Relaxed structures from a DFT study of Si on P's site at the Al core of the 30° Shockley partial in AlP (F-43m)

They can include metastable forms and reference structures, such as a clean host or a free molecule. Learned potentials proposed many of the starting structures, and made any amorphous part.

The defect in the dipole's cell (Al288P287Si, charge +1), relaxed in r2SCAN:
576
Lattice="20.7067 -18.9869 0.9243 19.6401 18.9869 -0.847 0 0 15.4947" pbc="T T T"
P 12.065 9.076 -0.362
Al 14.315 9.869 -0.259
Al 27.74 9.873 -0.299
P 14.336 12.25 -0.253
P 16.602 5.921 -0.197
P 23.321 5.913 -0.155
Al 18.843 6.704 -0.162
Al 25.545 6.708 -0.201
P 18.815 9.074 -0.187
P 25.517 9.074 -0.221
Al 21.052 9.859 -0.177
P 21.052 12.23 -0.155
Al 16.585 13.039 -0.177
Al 23.284 13.016 -0.179
P 21.16 2.753 -0.073
Al 23.384 3.545 -0.084
Al 16.671 3.555 -0.126
P 16.64 15.416 -0.115
P 23.306 15.387 -0.114
Al 18.895 16.211 -0.076
Al 14.698 0.402 0.042
Al 21.281 0.385 0.048
P 12.534 -0.444 0.127
P 19.055 -0.401 0.054
Al 19.19 -2.768 0.165
Al 25.93 -2.775 0.244
Al 12.556 -2.818 0.27
P 28.288 -6.715 0.376
Al 10.358 -6.076 0.446
P 10.396 -3.752 0.449
P 30.551 -3.488 0.384
Al 30.534 -5.889 0.463
P 8.1 -6.76 0.569
Al 5.881 -2.797 0.674
Al 32.822 -2.71 0.741
P 5.931 -0.414 0.806
Al 3.773 0.426 0.904
P 39.761 -0.398 0.976
Al 37.527 0.401 1.004
P 32.957 -0.337 1.073
P 4.089 2.781 1.147
Al 6.364 3.55 1.217
P 6.419 5.921 1.321
Al 33.304 3.641 1.408
P 33.348 5.996 1.451
Al 8.681 6.681 1.498
P 9.253 -0.594 1.608
P 11.031 2.713 1.606
P 31.079 2.935 1.602
P 13.216 5.915 1.649
Al 28.873 6.783 1.638
P 28.866 9.135 1.63
Al 10.94 9.891 1.552
Al 13.271 3.545 1.723
P 26.67 5.934 1.734
Al 15.464 6.706 1.724
P 15.446 9.08 1.689
Al 17.69 9.868 1.744
Al 24.402 9.856 1.726
P 24.395 12.225 1.744
P 17.802 2.759 1.834
Al 26.719 3.565 1.814
P 19.968 5.914 1.785
Al 22.202 6.701 1.782
P 22.171 9.07 1.758
P 17.702 12.244 1.762
Al 19.944 13.031 1.787
Al 22.232 16.205 1.845
P 28.987 -0.424 1.921
P 24.507 2.757 1.862
Al 20.037 3.545 1.855
P 19.993 15.405 1.855
P 15.728 -0.398 2.034
P 22.411 -0.41 1.999
Al 11.359 0.384 1.98
Al 17.951 0.395 1.995
Al 24.624 0.389 1.998
P 18.082 -16.216 2.094
Al 20.32 -15.417 2.065
P 20.324 -3.561 2.11
Al 15.853 -2.766 2.135
Al 22.557 -2.777 2.122
P 20.388 -13.045 2.153
Al 22.63 -12.257 2.166
Al 15.94 -12.226 2.214
P 15.941 -9.861 2.243
P 22.652 -9.884 2.198
Al 18.174 -9.081 2.199
Al 24.897 -9.102 2.244
P 18.149 -6.712 2.186
P 24.887 -6.728 2.22
Al 20.383 -5.93 2.173
P 13.635 -3.568 2.229
P 27.087 -3.567 2.209
Al 31.048 0.649 2.164
Al 13.675 -5.938 2.267
Al 27.131 -5.94 2.291
Al 9.223 -2.898 2.299
Al 29.325 -2.748 2.251
P 29.407 -9.916 2.382
Al 11.468 -9.1 2.378
P 11.454 -6.74 2.407
P 31.665 -6.704 2.426
Al 6.981 -5.983 2.519
Al 33.923 -5.934 2.6
P 6.997 -3.617 2.563
Al 7.241 0.394 2.615
P 33.974 -3.555 2.66
Al 36.245 -2.776 2.761
P 2.733 -0.404 2.842
P 36.451 -0.406 2.94
Al 0.517 0.405 2.877
Al 34.237 0.382 2.997
P 7.544 2.715 3.138
P 34.39 2.766 3.291
Al 32.238 6.76 3.412
Al 9.825 3.459 3.478
P 9.819 5.853 3.462
P 12.065 9.076 3.51
Al 30.034 3.682 3.589
P 29.997 6.03 3.555
Al 12.064 6.688 3.563
Al 14.315 9.866 3.614
Al 27.751 9.884 3.585
P 14.335 12.245 3.622
P 14.408 2.752 3.699
P 27.86 2.758 3.731
P 16.595 5.913 3.675
P 23.329 5.917 3.722
Al 18.837 6.703 3.711
Al 25.555 6.714 3.676
P 18.814 9.076 3.684
P 25.525 9.082 3.656
Al 21.052 9.865 3.695
P 21.061 12.239 3.715
Al 16.585 13.03 3.702
Al 23.297 13.03 3.693
P 21.171 2.756 3.804
Al 16.657 3.543 3.75
Al 23.395 3.548 3.794
P 16.641 15.405 3.774
P 23.351 15.408 3.755
Al 18.89 16.204 3.804
P 19.095 -0.402 3.93
Al 14.541 0.393 3.935
Al 21.313 0.39 3.932
Al 27.97 0.373 3.902
P 21.428 -16.211 3.994
Al 16.975 -15.415 4.047
Al 23.678 -15.415 4.012
Al 19.205 -2.77 4.041
P 12.28 -0.409 4.046
P 25.751 -0.41 3.951
P 17.04 -13.039 4.132
P 23.75 -13.043 4.104
Al 19.274 -12.248 4.098
P 19.289 -9.875 4.132
Al 21.528 -9.09 4.132
P 21.511 -6.718 4.117
Al 17.033 -5.929 4.126
Al 23.753 -5.938 4.144
P 16.98 -3.561 4.067
P 23.699 -3.567 4.077
Al 12.491 -2.774 4.15
Al 25.937 -2.774 4.118
Al 26.001 -12.26 4.172
P 26.033 -9.882 4.192
Al 14.828 -9.085 4.193
P 14.806 -6.72 4.186
P 28.297 -6.706 4.247
P 30.571 -3.467 4.239
P 12.601 -9.875 4.282
Al 28.285 -9.095 4.295
Al 10.304 -5.915 4.328
Al 30.542 -5.872 4.331
P 10.255 -3.509 4.338
P 8.093 -6.738 4.449
Al 5.953 -2.793 4.541
Al 32.871 -2.76 4.609
P 6.22 -0.416 4.63
Al 3.953 0.395 4.744
Al 31.14 0.639 4.775
P 39.752 -0.406 4.87
Al 37.545 0.404 4.912
P 33.217 -0.431 4.967
P 4.118 2.763 5.008
Al 6.382 3.539 5.072
P 6.428 5.915 5.182
Al 33.348 3.635 5.261
P 33.364 5.992 5.324
Al 8.684 6.681 5.364
Al 10.94 9.893 5.424
P 10.985 2.682 5.505
P 31.15 2.887 5.494
P 13.203 5.896 5.524
Al 28.892 6.746 5.518
P 28.873 9.107 5.507
Al 13.246 3.519 5.606
P 26.679 5.923 5.606
Al 15.455 6.693 5.596
P 15.444 9.067 5.56
P 22.166 9.072 5.631
Al 17.688 9.86 5.617
Al 24.397 9.855 5.597
P 17.706 12.235 5.636
P 24.387 12.223 5.621
P 17.803 2.76 5.703
P 24.525 2.753 5.736
Al 20.036 3.548 5.724
Al 26.744 3.552 5.66
P 19.966 5.917 5.656
Al 22.199 6.703 5.652
Al 19.946 13.028 5.658
P 20.001 15.402 5.724
Al 22.239 16.209 5.706
P 15.741 -0.405 5.844
P 29.222 -0.354 5.828
Al 17.957 0.395 5.836
Al 20.318 -15.411 5.939
P 22.44 -0.405 5.889
Al 24.666 0.386 5.886
P 18.081 -16.21 5.967
P 20.389 -13.038 6.026
Al 22.63 -12.246 6.039
Al 20.387 -5.927 6.049
P 20.33 -3.557 5.99
Al 15.852 -2.772 5.99
Al 22.564 -2.773 5.998
Al 15.95 -12.224 6.086
P 15.945 -9.859 6.122
P 22.656 -9.873 6.071
Al 18.178 -9.078 6.075
Al 24.903 -9.091 6.118
P 18.152 -6.709 6.066
P 24.901 -6.714 6.093
Al 13.678 -5.946 6.122
P 13.635 -3.578 6.061
P 27.127 -3.542 6.076
Al 29.374 -2.709 6.118
Al 11.235 0.373 6.064
Al 11.466 -9.108 6.218
P 11.455 -6.75 6.211
Al 27.148 -5.921 6.161
P 29.409 -9.915 6.252
P 31.664 -6.7 6.298
Al 6.973 -5.989 6.404
Al 9.193 -2.892 6.4
Al 33.927 -5.952 6.483
P 6.971 -3.628 6.476
P 33.983 -3.577 6.553
Al 36.247 -2.776 6.647
P 2.775 -0.4 6.651
Al 0.561 0.406 6.716
Al 7.113 0.415 6.704
P 36.462 -0.403 6.853
Al 34.266 0.443 6.887
P 7.502 2.75 7.033
P 9.203 -0.584 7.078
P 34.415 2.802 7.177
P 9.809 5.864 7.337
Al 32.24 6.767 7.276
Al 9.8 3.476 7.365
P 30.025 5.953 7.434
Al 12.059 6.688 7.436
P 12.064 9.073 7.38
Al 27.74 9.868 7.448
Al 30.057 3.58 7.465
P 16.598 5.923 7.549
Al 25.548 6.703 7.54
P 25.517 9.071 7.525
Al 14.319 9.852 7.488
P 14.345 12.224 7.496
P 14.43 2.756 7.568
P 27.86 2.774 7.613
Al 16.667 3.556 7.62
P 23.321 5.914 7.59
Al 18.839 6.706 7.584
P 18.811 9.076 7.56
Al 21.048 9.862 7.569
P 21.049 12.233 7.593
Al 16.591 13.024 7.576
Al 23.28 13.019 7.568
P 16.654 15.399 7.649
P 23.302 15.39 7.635
P 21.164 2.754 7.673
Al 23.39 3.546 7.655
Al 18.908 16.204 7.68
P 19.061 -0.399 7.803
P 25.858 -0.397 7.824
Al 14.693 0.402 7.788
Al 21.29 0.387 7.796
Al 28.095 0.422 7.762
P 21.442 -16.209 7.858
Al 17.003 -15.403 7.93
Al 23.69 -15.415 7.872
P 16.963 -3.554 7.941
P 23.717 -3.556 7.947
Al 19.193 -2.766 7.912
P 12.531 -0.445 7.873
P 17.051 -13.031 8.009
P 23.755 -13.043 7.969
Al 26.007 -12.269 8.039
Al 19.284 -12.242 7.974
P 19.297 -9.87 8.006
Al 21.535 -9.085 8.006
P 21.521 -6.712 7.99
Al 17.023 -5.924 8
Al 23.762 -5.929 8.015
Al 12.554 -2.819 8.017
Al 25.96 -2.768 7.981
P 26.035 -9.888 8.063
Al 14.818 -9.079 8.065
P 14.791 -6.711 8.062
P 28.296 -6.709 8.12
P 30.565 -3.473 8.124
P 12.583 -9.856 8.154
Al 28.285 -9.1 8.168
Al 10.356 -6.077 8.192
Al 30.541 -5.879 8.209
P 10.393 -3.752 8.196
P 8.099 -6.764 8.317
Al 5.877 -2.794 8.422
Al 32.86 -2.774 8.486
P 5.929 -0.412 8.554
P 39.828 -0.408 8.738
Al 3.771 0.427 8.654
P 33.138 -0.405 8.766
Al 37.621 0.402 8.778
P 4.085 2.782 8.893
Al 6.362 3.548 8.963
Al 33.363 3.648 9.149
P 6.417 5.919 9.067
P 33.361 5.999 9.192
Al 8.678 6.676 9.245
Al 10.938 9.881 9.297
P 9.25 -0.593 9.354
P 11.029 2.712 9.353
P 31.163 2.845 9.435
P 13.214 5.914 9.395
Al 28.887 6.755 9.358
P 15.445 9.076 9.443
P 28.871 9.113 9.368
Al 13.269 3.544 9.47
Al 26.722 3.563 9.535
P 19.964 5.916 9.529
P 26.674 5.93 9.472
Al 15.462 6.703 9.474
Al 22.197 6.703 9.523
P 22.167 9.072 9.503
Al 17.689 9.864 9.495
Al 24.398 9.858 9.467
P 17.703 12.238 9.518
P 24.393 12.226 9.489
Al 19.944 13.027 9.539
P 17.797 2.76 9.578
P 24.513 2.754 9.598
Al 20.032 3.548 9.595
P 19.996 15.401 9.614
Al 22.234 16.204 9.598
P 22.441 -0.406 9.735
Al 11.357 0.384 9.727
Al 17.945 0.395 9.736
Al 24.666 0.387 9.717
P 18.108 -16.21 9.844
Al 20.34 -15.411 9.813
P 15.723 -0.398 9.778
P 29.194 -0.387 9.797
P 20.397 -13.038 9.901
Al 22.638 -12.252 9.912
P 22.657 -9.878 9.944
Al 18.179 -9.077 9.945
P 18.154 -6.709 9.932
Al 20.389 -5.926 9.918
P 20.332 -3.556 9.855
Al 15.851 -2.767 9.88
Al 22.567 -2.773 9.863
Al 31.348 0.546 9.909
Al 15.954 -12.222 9.958
P 15.945 -9.858 9.989
Al 24.902 -9.096 9.99
P 24.895 -6.72 9.966
Al 13.674 -5.94 10.012
Al 27.141 -5.934 10.034
P 13.633 -3.57 9.975
P 27.108 -3.554 9.952
Al 9.221 -2.897 10.046
Al 29.358 -2.766 10.02
P 29.404 -9.922 10.129
Al 11.467 -9.103 10.12
P 11.453 -6.743 10.152
P 31.66 -6.717 10.172
Al 6.978 -5.979 10.262
Al 33.926 -5.971 10.347
P 6.995 -3.615 10.309
P 33.977 -3.608 10.412
Al 7.239 0.394 10.364
Al 36.239 -2.797 10.515
P 2.745 -0.407 10.603
Al 0.534 0.403 10.65
P 36.514 -0.426 10.691
Al 34.364 0.459 10.666
P 7.543 2.715 10.886
P 34.451 2.819 11.038
Al 9.825 3.457 11.226
P 9.818 5.851 11.21
Al 32.245 6.761 11.151
Al 29.994 3.687 11.317
P 30 6.026 11.294
Al 12.063 6.685 11.311
P 12.063 9.072 11.258
Al 27.748 9.887 11.314
P 14.407 2.752 11.446
P 16.594 5.913 11.425
Al 25.548 6.717 11.409
P 18.814 9.074 11.435
P 25.523 9.084 11.395
Al 14.313 9.863 11.37
Al 21.052 9.863 11.443
P 14.331 12.242 11.383
Al 23.298 13.029 11.441
P 21.163 2.756 11.541
P 27.829 2.779 11.481
Al 16.656 3.543 11.498
Al 23.384 3.55 11.523
P 23.324 5.919 11.46
Al 18.836 6.702 11.459
P 21.063 12.237 11.466
Al 16.581 13.028 11.455
P 16.632 15.404 11.533
P 23.354 15.406 11.506
Al 18.883 16.203 11.559
P 21.433 -16.211 11.749
P 19.09 -0.403 11.665
P 25.758 -0.413 11.69
Al 14.539 0.393 11.682
Al 21.306 0.389 11.655
Al 27.953 0.412 11.653
Al 17.027 -15.382 11.799
Al 23.68 -15.417 11.764
Al 19.29 -12.235 11.847
P 16.98 -3.561 11.812
P 23.702 -3.564 11.822
Al 19.204 -2.771 11.783
P 12.279 -0.409 11.792
P 17.057 -13.015 11.883
P 23.748 -13.046 11.854
Al 25.998 -12.267 11.92
P 19.295 -9.865 11.88
P 26.024 -9.892 11.94
Al 14.828 -9.084 11.938
Al 21.533 -9.085 11.879
P 14.806 -6.72 11.932
P 21.514 -6.714 11.863
Al 17.033 -5.929 11.872
Al 23.755 -5.936 11.891
Al 12.491 -2.774 11.896
Al 25.942 -2.781 11.861
P 12.6 -9.876 12.026
Al 28.273 -9.115 12.044
P 28.272 -6.733 11.997
P 30.513 -3.548 12.002
Al 10.304 -5.915 12.073
Al 30.516 -5.929 12.085
P 10.255 -3.509 12.084
P 8.093 -6.736 12.187
Al 5.955 -2.793 12.29
Al 32.782 -2.808 12.305
P 6.224 -0.417 12.381
Si 32.924 -0.379 12.416
Al 3.958 0.393 12.502
P 39.736 -0.407 12.634
Al 37.525 0.406 12.686
P 4.119 2.762 12.76
Al 6.383 3.537 12.821
P 6.427 5.912 12.93
Al 33.359 3.643 13.011
P 33.356 5.998 13.07
Al 8.684 6.678 13.113
Al 31.018 0.707 13.209
Al 28.87 6.778 13.243
P 28.865 9.131 13.239
Al 10.94 9.885 13.175
P 10.986 2.682 13.254
P 31.097 2.998 13.272
P 13.204 5.896 13.274
P 26.663 5.941 13.344
Al 15.455 6.694 13.347
P 15.444 9.069 13.314
Al 24.399 9.854 13.343
P 17.804 2.759 13.45
Al 13.247 3.52 13.355
Al 26.698 3.576 13.409
P 19.968 5.914 13.403
Al 22.2 6.7 13.398
P 22.169 9.069 13.377
Al 17.689 9.86 13.367
P 17.705 12.235 13.387
P 24.39 12.22 13.368
Al 19.947 13.026 13.408
P 24.493 2.758 13.471
Al 20.037 3.546 13.469
P 20.001 15.401 13.474
Al 22.239 16.207 13.455
P 15.741 -0.404 13.589
P 22.401 -0.412 13.614
P 29.05 -0.392 13.644
Al 17.958 0.394 13.579
Al 24.611 0.391 13.601
P 18.087 -16.208 13.729
Al 20.324 -15.411 13.696
P 20.323 -3.561 13.735
Al 15.852 -2.772 13.737
Al 22.556 -2.778 13.742
P 20.389 -13.039 13.778
Al 15.948 -12.22 13.835
Al 22.63 -12.248 13.789
P 22.653 -9.876 13.819
Al 18.176 -9.078 13.823
P 18.149 -6.71 13.813
P 24.89 -6.721 13.843
Al 20.384 -5.93 13.796
P 13.635 -3.577 13.807
P 27.1 -3.554 13.834
Al 11.238 0.373 13.812
P 15.942 -9.856 13.87
Al 24.898 -9.097 13.867
Al 13.679 -5.945 13.869
Al 27.136 -5.935 13.914
Al 29.351 -2.764 13.892
P 29.407 -9.921 14.001
Al 11.467 -9.105 13.963
P 11.455 -6.747 13.957
P 31.66 -6.713 14.051
Al 6.975 -5.991 14.149
Al 9.195 -2.893 14.148
Al 33.912 -5.922 14.229
P 6.975 -3.631 14.223
P 33.936 -3.536 14.288
Al 36.204 -2.763 14.383
P 2.766 -0.401 14.404
Al 0.548 0.403 14.473
Al 7.118 0.415 14.454
P 36.305 -0.379 14.565
Al 34.063 0.487 14.61
P 9.207 -0.584 14.827
P 7.505 2.75 14.782
P 34.385 2.82 14.937
Al 32.233 6.776 15.031
Al 9.802 3.477 15.114
P 9.811 5.865 15.086
Al 29.959 3.706 15.223
P 29.986 6.048 15.173
Al 12.061 6.69 15.186
P 14.433 2.756 15.317
P 27.801 2.793 15.348
Al 27.892 0.431 15.522
P 21.441 -16.212 15.614
Al 23.689 -15.417 15.624
P 25.71 -0.41 15.553
Al 16.984 -15.402 15.678
P 23.753 -13.046 15.719
Al 19.276 -12.245 15.722
P 21.51 -6.72 15.739
Al 17.022 -5.924 15.748
P 16.961 -3.554 15.689
P 23.695 -3.568 15.696
P 17.04 -13.031 15.757
Al 26.006 -12.271 15.788
P 19.29 -9.874 15.754
P 26.032 -9.892 15.812
Al 14.817 -9.076 15.815
Al 21.528 -9.091 15.755
P 14.79 -6.708 15.81
Al 23.75 -5.939 15.766
P 12.581 -9.848 15.902
Al 28.282 -9.104 15.916
